We ran RPBE + a wind-force scattering model on the migration of a lattice Ti atom into a neighboring V_Ti site in titanium disilicide (space group No. 63) (3.31 Å jump with fractional vector 0, -0.21, 0.5) (remark: the same calculation in r2SCAN missed its lab check; its sign is often wrong in transition metals) and found that its electron-wind coefficient K = Z*_wind ρ for current along the jump (negative for a push along the electron flow) is 281 micro-ohm cm.
We ran LAK on r²SCAN geometries on a Zn atom (bonded to 3 O; to 4 O without the defect; 2.24 Å from the defect) at an O vacancy (charge 0; the missing O was bonded to 1 In, 1 Ga and 1 Zn; nearest metals Ga at 1.5 Å, In at 1.9 Å, Zn at 2.2 Å, Ga at 3.3 Å and Ga at 3.4 Å) in amorphous InGaZnO4 of low density (4.75 g/cm³) (remark: such values missed their lab check; a learned potential made the glass) and found that its C_Q(⁶⁷Zn) is 50.8 MHz.
When the reaction Ru(dmbd)(CO)3 → Ru(dmbd)(CO)2* + CO* (Ru(dmbd)(CO)3 = tricarbonyl(2,3-dimethylbutadiene)ruthenium) at a full inhibitor layer of acetic acid (bound by AcOH → C2H3O2* + ½ H2; 7.6 per nm²) on pristine Ru(0001) (1.57 nm² cell, gas at 10 Pa) is calculated with transition-state theory on r²SCAN+rVV10 (remark: not checked against measurements; a surface atom is drawn up, over an unknown barrier; from a constrained structure, not a true saddle; other bonds change too; the inhibitors move aside, over an unknown barrier; the top may be a constrained point on the way into the layer; with estimated vibrations), the base-10 logarithm of the Arrhenius A factor for reaction from the adsorbed precursor state in s⁻¹ at 250 °C is 11.7 and the log10 of the rate constant from the adsorbed state in s⁻¹ at 250 °C is -41.1.
We ran HSE on a W-on-Hf substitution in monoclinic hafnium oxide (space group No. 14) (charge -2, spin 1, about C1 symmetry, nucleus: O with 3 Hf at 2.06 to 2.13 Å, 2.8 Å from the atom with the most spin) (remark: this charge is never the stable one) and found that its ¹⁷O Fermi contact term is -12.4 MHz, its axial component of the ¹⁷O hyperfine tensor, (A∥ − A_iso)/2 is -1.24 MHz, its ¹⁷O nuclear quadrupole coupling e²Qq/h is 0.97 MHz, its quadrupole asymmetry parameter is 0.59, its ∫(ρ↑ − ρ↓) dV over the atom's Voronoi cell is 0.034 electrons and its atomic s spin population ρ_s (PAW sphere) is 0.003 electrons.
When Si-N bond breaking by HF2⁻(aq) in SiCN modeled as a Si(CH3)(OH)2-NHSiH3 cluster (3 further explicit waters, etchant at 1 mol/L, associative path) is calculated with B3LYP-D4/C-PCM (remark: this method missed its lab check; ωB97M-V's Si-N barriers are far below those from measured etch rates), the ΔG(lower → upper point) at T = 25 °C using the barrier-determining pair from ωB97M-V is 64.9 kJ mol⁻¹.
When hydrolysis of the Ti–O bond in the TiO2 cluster model Ti(OH)2F-OTi(OH)3 by H2O in aqueous solution (3 further explicit waters, in pure water, hydrolysis) is calculated with PBE0-D3(BJ)/SMD//B3LYP-D4 (remark: this method missed its lab check; the metal has fewer neighbors than in many solids, so may react far more easily than its film; the metal may hold too few waters; ωB97M-V's barriers on metals are below measured ones; forms with a further bridge, which can be much lower, were left out), the overall free-energy barrier ΔG‡ (25 °C, largest climb from the reactants or any earlier minimum) is 40.9 kJ mol⁻¹ and the log10 k (Eyring, per bond, k in s⁻¹, 25 °C, pure water) is 5.6.
When the etch reaction ZnF2(s) + 2 HCOOH(g) → Zn(HCOO)2(g) + 2 HF(g) of bulk solid ZnF2 (space group P42/mnm) is calculated with RPBE//r²SCAN+rVV10 (remark: only r2SCAN+rVV10 has a lab check's verdict), the energy of the overall reaction per atom removed is 1.10 eV.
We ran PBEsol on r²SCAN geometries on an extra Na atom in amorphous fluorosilicate glass (SiOF) with 7% F (Fermi level at mid-gap) (remark: not checked against measurements; the glass is a bond-switching model) and found that its thermodynamically stable charge state is 1 e.
We ran r²SCAN+rVV10 on polar orthorhombic (Pca21) ZrO2 with Ce on 6.25% of the cation sites ((001) film at +3% biaxial strain, one quasi-random Zr30Ce2O64 cell, single domain, axis 1 the long one and 3 along the polarization as counted from fluorite) (remark: not checked against measurements) and found that its out-of-plane d33,f of a substrate-clamped film is -8.40 pm/V.
When V_O in a-In-Ga-Zn-O (In:Ga:Zn = 10:1:1) (mean over sites) is calculated with HISS (remark: a learned potential made the glass; not checked against measurements; leaves out sites that trap nothing, so probably too deep for the whole film; some of its traps are shallow in r2SCAN, and may ionise in a larger cell), the (2+/0) level's depth below the conduction band minimum is -0.24 eV, the E_C − ε(+2/0) after any downhill hop in each charge state is -0.44 eV and the ε(+2/0) below the CBM, with both charge states at the same site is 0.04 eV.
When a hydroxyl's H at interstitial H (charge -1; with two electrons trapped on metals) in amorphous form of In2O3 is calculated with LAK on r²SCAN geometries (remark: such values missed their lab check, which had only other elements; a learned potential made the glass; most sites may ionize in a larger cell; some sites aren't minima in HSE06; most sites include a lasting rearrangement of the glass; most sites are probably less stable than at charge +1), the average absolute value of C_Q(²H) across 16 sites is 0.235 MHz, the ²H quadrupole coupling e²qQ/h (C_Q), smallest magnitude among 16 sites is 0.179 MHz, the maximum magnitude of the ²H quadrupolar coupling constant C_Q over 16 sites is 0.291 MHz and the variability (1 SD) in the magnitude of the ²H QCC (C_Q) across 16 sites is 0.035 MHz.
When a Ga atom (neighbours O at 1.84, 1.86, 1.88 and 1.97 Å; nearest metal Ga at 2.74 Å; 4.12 Å from the defect) at an O vacancy (charge +1; the missing O was bonded to 1 In and 2 Ga; nearest metals Ga at 1.8 Å, In at 2.0 Å, Ga at 2.5 Å, Ga at 3.4 Å and Ga at 3.5 Å) in non-crystalline In-Ga oxide of metal composition In:Ga = 1:5 is calculated with HSE06 on r²SCAN geometries (remark: not checked against measurements; a learned potential made the glass; this method's Ga and In couplings were 30 to 70% too small in two measured radicals; the isotropic part lacks core polarization), the ⁶⁹Ga isotropic HFC constant is 139 MHz, the smallest-magnitude ⁶⁹Ga A-tensor principal value is 136 MHz, the intermediate-magnitude ⁶⁹Ga A-tensor principal component is 136 MHz and the largest-magnitude principal value of the ⁶⁹Ga hyperfine tensor is 147 MHz.